Simulation summary

## V_O defect in amorphous In-La oxide, In/La = 5/1, site average
r2SCAN + transition-state theory results
remark: a learned potential made the glass; not checked against measurements; leaves out hops that are too fast for the theory, which lowers the mean
log10 of the lowest-barrier hop's rate per second (charge +2, the vacancy moves, at 100 °C): 7.0
log10 of the lowest-barrier hop's rate per second (charge +2, the vacancy moves, at 250 °C): 8.7

## the gas-phase dissociation VO(OEt)3 → VO(OEt)2 + OEt
ωB97M-V//ωB97X-D3(BJ) results
remark: not checked against measurements; a structure keeps a stray imaginary mode
bond dissociation energy at 0 K: 3.38 eV